The (100) surface plane of orthorhombic Mn2Co3Al (Cmmm) was studied in r²SCAN, where its E_vac − E_F equals 4.49 eV.

Within r²SCAN, the (110) surface of B2 ScRh (Pm-3m) is found to have an E_vac − E_F of 3.98 eV.